DFT results

According to LDA, the (110) surface of anatase TiO2 (I41/amd) (4.0 Å film) has an EA of 4.49 eV. Experiment gives TiO2 (anatase, I41/amd) an electron affinity of 3.9 eV.

According to PW91, the (0001) facet of β-Ge3N4 (P6_3/m, #176) (7.7 Å film) has an EA of 5.13 eV.